DFT results

When Sr4Pd8Bi3Sb (Fmm2) (+3% biaxial strain in the (010) plane, other dimensions held) is calculated with PET-OMAD-S (machine-learned potential), the strain energy is 15.89 meV/atom and the average in-plane stress (tensile positive) is 3.318 GPa.

When TiSiGe (Fdd2) (+1% uniaxial strain along [100]) is calculated with MACE-MPA-0 (machine-learned potential), the strain energy is 1.016 meV/atom and the uniaxial normal stress (compression negative) is 2.146 GPa.

We ran DFT (PBEsol) on Si5Ge6C (P3m1) (under uniaxial strain of -1.5% in the [0001] direction) and found that its strain energy is 2.525 meV/atom and its uniaxial normal stress (compression negative) is -2.657 GPa.

When TiCoPtAl (F-43m) (+2.4% uniaxial strain along [001], other dimensions held) is calculated with DFT (PBEsol) (remark: doubtful), the strain energy is 3.791 meV/atom.